Computed values

(101) surface of α-cristobalite SiO2 with 4.9 Q³ silanols per nm², reaction O-SiMe2(OMe)* + H2O → O-SiMe2(OH)* + MeOH (co-reactant's ligand exchange; following O-H* + SiMe2(OMe)2 → O-SiMe2(OMe)* + MeOH; the grafted Si is bonded to one O of the surface), cell area 1.63 nm² | RPBE//r2SCAN+rVV10 (remark: not checked against measurements) | adsorption energy before reaction (negative if bound): -0.42 eV | reaction energy (from the separated reactants to the separated products): -0.10 eV | reaction energy (from the separated reactants to the adsorbed products, before desorption): -0.42 eV | desorption energy of the gaseous product: 0.32 eV
H-Si(100) surface (2×1, 1 H on each dimer atom), etch step (*Si)2(*SiH)Si• + HBr(g) → (*Si)2(*SiH)SiBr + H(g) (the dangling bond taking Br from HBr), cell area 1.18 nm² | RPBE//r2SCAN+rVV10 (remark: not checked against measurements) | adsorption energy before reaction (negative if bound): -0.07 eV | reaction energy (from the separated reactants to the separated products): 0.51 eV | reaction energy (from the separated reactants to the adsorbed products, before desorption): 0.57 eV | desorption energy of the gaseous product: -0.06 eV